Calculated properties

Formula	Case	Theory	Shortest Nb-Cl distance (center to ligand) [Å]	Longest Nb-Cl distance (center to ligand) [Å]	Nb-P distance [Å]	Smallest Cl-Nb-Cl angle [degrees]	Largest Cl-Nb-Cl angle [degrees]	Smallest Cl-Nb-P angle [degrees]
gaseous NbCl5(PMe3)	name: pentachloro(trimethylphosphine)niobium	ωB97X-D3(BJ)	2.280	2.336	2.648	88	164	78